| compound | symmetry | method | result |
|---|---|---|---|
| MoPt2-type Pt₂V | - | r2SCAN | worst-axis resistivity scaling figure of merit ρ0 × λ 22.2 ×10⁻¹⁶ Ω m² |
| Al₂RhHf | Cmcm | r2SCAN | worst-axis resistivity scaling figure of merit ρ0 × λ 28.0 ×10⁻¹⁶ Ω m² |
| Al₃Zr₄Y₂N₃ | C2/c | r2SCAN | worst-axis resistivity scaling figure of merit ρ0 × λ 49.5 ×10⁻¹⁶ Ω m² |
| AgPd₆Fe | P4/mmm | r2SCAN | worst-axis resistivity scaling figure of merit ρ0 × λ 10.5 ×10⁻¹⁶ Ω m²; degree of transport spin polarisation 36 % |